Compound	Symmetry	System	Method	Remark	Result	lab value
Sn4As3 (tin arsenide)	#166	(10-11) surface plane, slab thickness = 10.6 Å	PBE+D3(BJ)	-	WF 4.30 eV	-
MnAl2O4 spinel	Fd-3m	neutral Mn vacancy, 28-atom cell	r2SCAN	-	cell spin magnetic moment 5.012 μB; highest spin moment of any atom 4.168 μB	-
TiIr2NbO8 (titanium iridium niobium oxide)	#65	-	r2SCAN	-	a 6.504 Å; unit-cell edge length b 6.523 Å; lattice constant c 6.233 Å	-
Mg1 S1 Se1 Zn1	#156	-	PBE0@PBE	-	theoretical largest gap near EF 3.392 eV; theoretical HOMO-LUMO gap 3.392 eV	-
LiGe (lithium germanide)	#141	(001) surface plane, slab thickness = 5.7 Å	PBE	-	WF 3.28 eV	-
Mo1 O1 S1	#216	-	RPBE	doubtful: the cells may differ in a second way, such as a distortion that only some of them made, so their differences needn't come from the stated change	net magnetization 0.67 μB per atom	-
TiRuGe (titanium ruthenium germanide)	#129	Zn dopant on a Ge site (Zn_Ge), substitution level 1/8	vdW-DF-cx	-	average DOS within approximately ±0.4 eV of the Fermi level 0.584 states/eV per atom	-
Mn3 Se2 Te1	#164	Bi dopant on a Te site (Bi_Te), substitution level 1/6	PBEsol	doubtful	cell spin magnetic moment 0.126 μB; highest spin moment of any atom 3.964 μB	-
As1 Ga3 N2	#36	(110) surface plane, slab thickness = 10.3 Å	LDA	-	E_vac − E_VBM 5.56 eV	-
Al2S3 (aluminum sulfide)	#167	(0001) surface plane, slab thickness = 10.9 Å	HSE06	-	E_vac − E_VBM 7.64 eV	-
InAlNSb	R3m	neutral Sb vacancy, 28-atom cell	r2SCAN	-	average DOS within approximately ±0.4 eV of the Fermi level 0.179 states/eV per atom	-
Bi1 Sb4 Sc3 Se4 Te8	-	ultrathin sheet	PBE	doubtful	electron affinity 4.50 eV	-
gamma′-TaCo3	-	Sc dopant on a Ta site (Sc_Ta), substitution level 1/8	PBEsol	-	ΔE_sub 0.77 eV	-
Ta2Br5Cl3	Cm	neutral Li interstitial, 30-atom cell, from the pure elements	PBE+rVV10L	doubtful: it includes the strain energy of another functional's geometry	formation energy -1.77 eV	-
TaNbO5 (tantalum niobium oxide)	#11	(010) surface plane, slab thickness = 9.6 Å	MACE-MPA-0 (machine-learned potential)	-	E_surf 0.70 J m-2	-
Y3TiO6 (yttrium titanium oxide)	#146	-	PBE	-	enthalpy of formation -3.31 eV per atom	-
Ge1 O4 Si1	#113	(100) surface plane, slab thickness = 6.5 Å	PET-OMAD-S (machine-learned potential)	-	E_surf 1.13 J m-2	-
Mo3 S7 Te1 W1	#156	-	vdW-DF-C09	-	theoretical largest gap near EF 0.350 eV; theoretical HOMO-LUMO gap 0.350 eV	-
Al1 Ga2 O12 Tl3 Zn3	#8	-	MACE-MPA-0+D3(BJ) (machine-learned potential)	-	enthalpy of formation -1.63 eV per atom	-
HfMnGe (hafnium manganese germanide)	#189	(10-10) surface plane, slab thickness = 17.0 Å	r2SCAN	doubtful	WF 3.65 eV	-
TiIrSi2	P21/m	-	PBE	doubtful: it includes the strain energy of another functional's geometry	enthalpy of formation -0.60 eV per atom	-
In3P2As	P3m1	neutral As vacancy, 24-atom cell, from the pure elements	PBEsol	doubtful	formation energy 2.29 eV	-
brookite TiO2	#61	(010) surface plane, slab thickness = 13.8 Å	PBEsol	-	E_surf 1.02 J m-2	TiO2 (brookite, Pbca): mean surface energy = 1 J/m² (calorimetry)
beta-tin Si	#141	(110) surface plane, slab thickness = 11.9 Å	WC	doubtful: it includes the strain energy of another functional's geometry	E_surf 1.31 J m-2	Si (Fd-3m): surface energy = 1.81 J/m² (single crystal, (110) face, double cantilever beam)
WMoS2Te2	P3m1	Fe substituting for W, 1 in 4	rev-vdW-DF2	-	a 3.352 Å; lattice constant c 13.21 Å; average distance from the dopant site to its 6 nearest neighbors 2.510 Å; ΔV/V (per-atom volumes) -0.243 %	-
Al2TaNbO8 (aluminum tantalum niobium oxide)	#8	neutral O vacancy (V_O) (site 4 of 8), 36-atom simulation cell, with respect to the elemental phases	LDA	doubtful: it includes the strain energy of another functional's geometry	formation energy 6.97 eV	-
cubic perovskite KNiF3	-	neutral Ni vacancy (V_Ni), 40-atom simulation cell	PBE	-	theoretical largest gap near EF 0.715 eV; theoretical HOMO-LUMO gap 0.000 eV	undoped KNiF3 (cubic perovskite, Pm-3m): band gap = 6.2 eV (approximate value)
α-SnO	-	ultrathin sheet, 2L	r2SCAN+rVV10	-	E_vac − E_VBM 4.74 eV	SnO (P4/nmm): ionisation energy = 4.65 eV (film, p-type, measured in air, photoelectron spectroscopy in air)
MnZnF4 (manganese zinc fluoride)	#65	neutral F vacancy (V_F) (next to 2 Mn and 1 Zn), 24-atom simulation cell	PBE	-	average displacement of first-nearest-neighbor atoms away from the defect site -0.400 Å; maximum change in position of a host atom 0.876 Å	-
Au3In intermetallic	-	slab cut parallel to the (100) plane, ~7 Å thick, outermost Au replaced by Li	PBEsol	-	WF 3.53 eV	-
CoNi2Si6	Immm	(100) surface, 5.6 Å film	r2SCAN	doubtful: it includes the strain energy of another functional's geometry	E_surf 1.71 J m-2	-
C1 N2 Ti3	#164	O dopant on a N site (O_N), substitution level 1/8	LDA	-	average DOS within approximately ±0.4 eV of the Fermi level 0.395 states/eV per atom	-